Computed values

## pre-reactive complex for gas-phase ligand exchange between Hf(CH3)3Cl and Al(CH3)3 to form Hf(CH3)4 and Al(CH3)2Cl, singlet
PBE0-D3(BJ)//ωB97X-D3(BJ) results
remark: not checked against measurements
enthalpy at 298 K relative to the separated reactants: -72.5 kJ/mol

## reactant complex of the gas-phase abstraction SiH(N(CH3)2)3 + Cl → SiH(N(CH2)(CH3))(N(CH3)2)2 + HCl, doublet
PBE0-D3(BJ)//ωB97X-D3(BJ) results
remark: not checked against measurements
enthalpy at 298 K relative to the separated reactants: -96.7 kJ/mol

## pre-reactive complex for gas-phase ligand exchange between MoO2Cl2 and Ga(CH3)3 to form MoO2(CH3)Cl and Ga(CH3)2Cl, singlet
PW6B95-D3(BJ)//ωB97X-D3(BJ) results
remark: not checked against measurements
enthalpy at 298 K relative to the separated reactants: -27.1 kJ/mol

## the reactant complex of the gas-phase ligand exchange IrF6 + Ga(CH3)3 → Ir(CH3)F5 + Ga(CH3)2F, quartet
PW6B95-D3(BJ)//ωB97X-D3(BJ) results
remark: not checked against measurements; strong spin-orbit coupling is left out
enthalpy at 298 K relative to the separated reactants: -165.3 kJ/mol

## the reactant complex of the gas-phase ligand exchange NbH3Cp2 + AlH3 → NbH4Cp + AlH2Cp, singlet
PBE0-D3(BJ)//ωB97X-D3(BJ) results
remark: not checked against measurements
enthalpy at 298 K relative to the separated reactants: -95.4 kJ/mol

## the product complex of the gas-phase ligand exchange NbF5 + Ga(CH3)3 → Nb(CH3)F4 + Ga(CH3)2F, singlet
ωB97M-V//ωB97X-D3(BJ) results
remark: not checked against measurements
enthalpy at 298 K relative to the separated reactants: -95.1 kJ/mol

## the product complex of the gas-phase ligand exchange WBr5 + GeH4 → WHBr4 + GeH3Br, doublet
r2SCAN-D4//ωB97X-D3(BJ) results
remark: not checked against measurements; strong spin-orbit coupling is left out
enthalpy at 298 K relative to the separated reactants: -7.1 kJ/mol

## exit-channel complex of the gas-phase RuF5 + CH3 → RuF4 + CH3F abstraction, quintet
ωB97M-V//ωB97X-D3(BJ) results
remark: not checked against measurements
enthalpy at 298 K relative to the separated reactants: -285.0 kJ/mol

## pre-reactive complex for gas-phase ligand exchange between WOF4 and SiH(CH3)3 to form WH(O)F3 and SiF(CH3)3, singlet
PW6B95-D3(BJ)//ωB97X-D3(BJ) results
remark: not checked against measurements; a run didn't converge
enthalpy at 298 K relative to the separated reactants: -40.5 kJ/mol

## reactant complex of the gas-phase ligand exchange Ti(N(CH3)2)3Cp + AlCl3 → Ti(N(CH3)2)2CpCl + Al(N(CH3)2)Cl2, singlet
PW6B95-D3(BJ)//ωB97X-D3(BJ) results
remark: not checked against measurements
enthalpy at 298 K relative to the separated reactants: -183.3 kJ/mol

## the reactant complex of the gas-phase oxidative addition Rh(EtCp) + HI → RhH(EtCp)I, triplet
PBE0-D3(BJ)//ωB97X-D3(BJ) results
remark: not checked against measurements
enthalpy at 298 K relative to the separated reactants: -85.4 kJ/mol

## pre-reaction complex of the gas-phase protolysis W(CH3O)Cl4 + CH3OH → W(CH3O)2Cl3 + HCl, doublet
PBE0-D3(BJ)//ωB97X-D3(BJ) results
remark: not checked against measurements; strong spin-orbit coupling is left out
enthalpy at 298 K relative to the separated reactants: -84.8 kJ/mol